{"compound": "Zr2Al2O7 with an amorphous structure", "system": "reaction Al-O + NH3 → Al-NH2 + H-O of one molecule with one Al-O bond, at one 1.78 Å bond picked as typical, with the attacked Al bonded to 5 O, and the leaving O to 2 Al and 1 Zr at angles of 95° and 136° to the bond", "method": "r2SCAN+rVV10", "remark": "this method missed its lab check on reaction energies; a learned potential made the glass; other bonds change too; the search is unsure in glasses with a metal; the attacked bond doesn't fully break; includes a lasting rearrangement of the glass", "free energy of reaction (each gas at 1 bar, 25 °C) [eV]": 2.09, "free energy of reaction (each gas at 1 bar, 400 °C) [eV]": 2.79, "free energy of reaction (each gas at 1 bar, 900 °C) [eV]": 3.69}
{"compound": "H-terminated Si(001)-(2×1) except at the reaction site", "system": "reaction SiH2Cl2(g) → SiH2Cl* + Cl* (dissociative adsorption; SiH2Cl goes to the Sn atom and Cl to the Si atom) at the two atoms of one dimer (bare Si and bare Sn), 2.36 nm² cell", "method": "RPBE//r2SCAN+rVV10", "remark": "r2SCAN+rVV10 missed its lab check on barriers; a barrierless path may exist", "activation barrier (from the adsorbed state) [eV]": 0.44, "transition-state energy (relative to the separated reactants) [eV]": 0.55, "reverse barrier [eV]": 1.62, "overall barrier (largest rise from any state to a later one) [eV]": 0.55}
{"compound": "amorphous oxide of Ga and Zn in the atomic ratio 1:5", "system": "O atom (bonded to 4 Zn at 1.91 to 2.10 Å), defect-free, quenched sample 1", "method": "LAK on r2SCAN geometries", "remark": "such values missed their lab check; a learned potential made the glass", "quadrupole coupling C_Q of ¹⁷O [MHz]": 2.68}
{"compound": "amorphous MoO3 with 4.1 OH/nm² (model of the native oxide on Mo)", "system": "reaction C3H9OSi* + H2O → C3H10OSi + OH* at a full inhibitor layer of (dimethylamino)trimethylsilane (bound by SiMe3(NMe2) + H* → SiC3H9* + C2H7N; 2.7 per nm²), 1.46 nm² cell, gas at 10 Pa", "method": "transition-state theory on rev-vdW-DF2//r2SCAN+rVV10", "remark": "r2SCAN+rVV10 missed its lab check on layers' densities and losses; a higher saddle may lie on the way; one patch of a glass that a learned potential made; the loss may only thin the layer", "log10 of the net rate per site in s⁻¹, ignoring competing reactions (150 °C)": -1.5, "log10 of the net rate per site in s⁻¹, ignoring competing reactions (250 °C)": -1.1, "log10 of the net rate per site in s⁻¹, ignoring competing reactions (350 °C)": -0.8, "log10 of the net rate per site in s⁻¹, ignoring competing reactions (450 °C)": -0.5}